Simulation summary

Q: What does GGA-PBEsol give for a (311)-oriented surface of intermetallic RuRh3 in Pm-3m, No. 221 (t_film = 9.1 Å)?
A: The computed band gap E_g is 0.0 eV.

Q: What does HISS give for the molybdenum carbide Mo2C in P-31m, No. 162?
A: The computed band gap E_g is 0.0 eV.
As measured, Mo2C (hexagonal, L'3 type, P63/mmc) has a band gap of 0 eV (a metal, no gap).